[GGA-PBEsol] TiSi2 (Fddd, No. 70), randomly distributed substitutional Ag on Ti sites, c = 2.9/100 per lattice site, or 9% relative to Ti sites only: density of states at the Fermi level = 0.34 states/(eV atom)
[LDA on PBEsol geometries] amorphous W54N36O10, melt-quenched (remark: a learned potential made the glass): density of states at the Fermi level = 0.42 states/(eV atom)
[PBEsol on rescaled r2SCAN geometries] Al2Sc (Fd-3m), free-standing 1.19 nm diameter [110] nanowire, 33 atoms per repeat, as Al22Sc11: density of states at the Fermi level = 0.901 states/(eV atom)
[r²SCAN] Pt2Al3 (P-3m1), free-standing 0.76 nm diameter [2-1-10] nanowire, 12 atoms per repeat, as Al7Pt5: density of states at the Fermi level = 0.308 states/(eV atom)
[PBEsol + non-self-consistent spin-orbit coupling on rescaled r2SCAN geometries] Os (P63/mmc, No. 194), suspended (0001)-oriented film, 0.65 nm in thickness,, slab of 3 atomic layers, ordered Cl adlayer (7.7 atoms/nm²) on the top surface: density of states at the Fermi energy per conductor atom = 0.657 states/(eV atom)
[r2SCAN on PBEsol geometries] Ru2Al3 (I4/mmm, No. 139), randomly distributed C interstitials, 6.0 defects per 100 lattice sites: density of states at the Fermi level = 0.28 states/(eV atom)
[r²SCAN] IrSi (Pnma, No. 62), freestanding 1.07-nm-diameter nanowire oriented along the [001] direction, modeled as a periodic Ir20Si20 cell of 40 atoms: density of states at the Fermi level = 0.416 states/(eV atom)
[GGA-PBEsol] NiSi (Pnma, No. 62), randomly distributed substitutional Ag on Ni sites, c = 3.1/100 per lattice site, or 6% relative to Ni sites only: density of states at the Fermi level = 0.29 states/(eV atom)
[PBEsol on rescaled r2SCAN geometries] Cu3Al (Pmmn), free-standing 0.49 nm diameter [010] nanowire, with the a axis shorter than b, 8 atoms per repeat, as Al2Cu6 (remark: run without spin, though it may be magnetic): density of states at the Fermi level = 0.510 states/(eV atom)
[GGA-PBEsol] W (Im-3m), randomly placed Ge atoms on W sites, 3.0 per 100 lattice sites: density of states at the Fermi level = 0.44 states/(eV atom)
[GGA-PBEsol] Al3Ti (I4/mmm, No. 139), chemical (antisite) disorder, D0₂₂, long-range order parameter S = 0.89 (S = 1 fully ordered, S = 0 random), ferromagnetic starting moments (remark: relaxed without spin): density of states at the Fermi level = 0.49 states/(eV atom), energy per atom relative to the perfect crystal = 0.055 eV/atom
[LDA on PBEsol geometries] Ir (Fm-3m, No. 225), randomly distributed substitutional Rh on Ir sites, 5.8 defects per 100 lattice sites: density of states at the Fermi level = 0.88 states/(eV atom)
[r2SCAN on PBEsol geometries] Cu (Fm-3m, No. 225), randomly distributed substitutional Pd on Cu sites, 25.0 defects per 100 lattice sites: density of states at the Fermi level = 0.31 states/(eV atom)
[RPBE on rescaled r2SCAN geometries] Rh (Fm-3m, No. 225), suspended (110)-oriented film, 1.21 nm in thickness,, slab of 9 atomic layers, ordered N adlayer (9.8 atoms/nm²) on the top surface (remark: functionals differ widely on its moments): density of states at the Fermi energy per conductor atom = 1.73 states/(eV atom)
[LDA on PBEsol geometries] amorphous phase of Ru60Ta15C25, prepared by the melt-quenching technique (remark: some light atoms bonded to each other; a learned potential made the glass): density of states at the Fermi level = 0.71 states/(eV atom)
[PBEsol on rescaled r2SCAN geometries] HfN (Fm-3m, No. 225), suspended (111)-oriented film, 1.17 nm in thickness,, atomic layers: 9, termination: Hf on both faces (remark: functionals differ widely on its moments; another spin state competes): density of states at the Fermi level = 0.787 states/(eV atom)
[LDA on PBEsol geometries] amorphous phase of VSi2, liquid-quenched, initial magnetic moments all aligned (remark: not fully relaxed; a learned potential made the glass): density of states at the Fermi level = 0.60 states/(eV atom), energy above the P6222 crystal = 0.381 eV/atom
[PBEsol + non-self-consistent spin-orbit coupling on rescaled r2SCAN geometries] OsSi (Pm-3m), free-standing 0.73 nm thick (100) film, 5 atomic layers, both faces Si-terminated (remark: a lower magnetic state may have been missed; functionals differ widely on its moments): density of states at the Fermi level = 0.715 states/(eV atom)
[GGA-PBEsol] Ru (P63/mmc, No. 194), randomly distributed substitutional Re on Ru sites, 6.2 defects per 100 lattice sites: density of states at the Fermi level = 0.82 states/(eV atom)
[GGA-PBEsol] amorphous phase of Co35Al65, liquid-quenched, initial magnetic moments all aligned (remark: a learned potential made the glass): density of states at the Fermi level = 0.50 states/(eV atom)
[RPBE on rescaled r2SCAN geometries] Nb (Im-3m, No. 229), freestanding 0.46-nm-diameter nanowire oriented along the [100] direction, 3-atom repeat unit (remark: functionals differ widely on its moments): density of states at the Fermi level = 1.36 states/(eV atom)
[PBEsol on rescaled r2SCAN geometries] AuAl2 (Fm-3m, No. 225), suspended (110)-oriented film, 2.97 nm in thickness,, 14-atomic-layer-thick film: density of states at the Fermi level = 0.340 states/(eV atom)
[GGA-PBEsol] ZrN (Fm-3m), randomly placed Ta atoms on Zr sites, 12.0 per 100 lattice sites, or 24% of the Zr sites: density of states at the Fermi level = 0.35 states/(eV atom)
[RPBE on rescaled r2SCAN geometries] TaC (Fm-3m, No. 225), suspended (110)-oriented film, 0.47 nm in thickness,, 3-atomic-layer-thick film: density of states at the Fermi level = 0.448 states/(eV atom)